Calculated properties

cobalt platinum nickel silicide CoPtNi2Si4 in I4mm; PET-OMat-S (machine-learned potential) (remark: without LO-TO splitting); highest Γ-point phonon frequency 441 cm-1
Cd5SeTe4 in I-4m2; Stillinger-Weber (force field) (remark: without LO-TO splitting); highest Γ-point phonon frequency 237 cm-1
Hg2Mg5S7 in I-4m2; DFT (PBEsol) (remark: without LO-TO splitting); highest Γ-point phonon frequency 397 cm-1
Ir-Bi compound IrBi2 in C2/m; SevenNet-l3i5 (machine-learned potential) (remark: without LO-TO splitting); highest Γ-point phonon frequency 138 cm-1
CdMg3S3Te in R3m; PET-OMat-S (machine-learned potential) (remark: without LO-TO splitting); highest Γ-point phonon frequency 305 cm-1
Mo-Ni compound MoNi3 in Pmmm; GAM (remark: without LO-TO splitting); highest Γ-point phonon frequency 276 cm-1
cesium erbium sulfide CsErS2 in P63/mmc; PET-OMat-S (machine-learned potential) (remark: not the ground state; without LO-TO splitting); highest Γ-point phonon frequency 276 cm-1
Ag5FBr4 in I4/mmm; WC (remark: without LO-TO splitting); highest Γ-point phonon frequency 270 cm-1
LaAsO3 in R3m; DFT-LDA (remark: doubtful: it relaxed to a cell whose proportions differ from the given one's by over 8%; without LO-TO splitting); highest Γ-point phonon frequency 741 cm-1
scandium copper phosphide ScCu3P2 in P-3m1; DFT (PBEsol) (remark: without LO-TO splitting); highest Γ-point phonon frequency 330 cm-1
WTeO6 in P6/mmm; PET-OMat-S (machine-learned potential) (remark: without LO-TO splitting); highest Γ-point phonon frequency 1000 cm-1
Mn7Ru in Im-3m; DFT (PBEsol) (remark: without LO-TO splitting); highest Γ-point phonon frequency 313 cm-1
KInCl3 in R-3; SevenNet-l3i5 (machine-learned potential) (remark: without LO-TO splitting); highest Γ-point phonon frequency 246 cm-1
Y-Zn-In compound YZnIn in Imm2; PET-MAD-S 1.6 (machine-learned potential) (remark: without LO-TO splitting); highest Γ-point phonon frequency 188 cm-1
Ti2SiCrC4 in P3m1; MACE-MPA-0 (machine-learned potential) (remark: without LO-TO splitting); highest Γ-point phonon frequency 615 cm-1
Ag7Pb3 in C2/m; DFT (PBEsol) (remark: without LO-TO splitting); highest Γ-point phonon frequency 126 cm-1